First-principles data

r2SCAN run on LaScZr2P4 (P2/m), 1 + 1 superlattice finished: mean distance from Sc to its 6 nearest neighbours = 2.758 Å, mean distance from La to its 6 nearest neighbours = 2.855 Å